Calculated properties

Au$_3$RbSe$_2$ (P$\bar{3}$m1) | r²SCAN (remark: without LO-TO splitting) | highest-frequency Γ mode without LO–TO splitting: 242 cm⁻¹
vanadium(IV) selenide (R3m) | PBE+D3(BJ) | ω$_p$ ∥ c: 1.558 eV | orientation-averaged ρλ product: 34.87 10⁻¹⁶ Ω m² | (ρλ)_ab: 25.72 10⁻¹⁶ Ω m² | ρλ along the c-axis: 121.0 10⁻¹⁶ Ω m²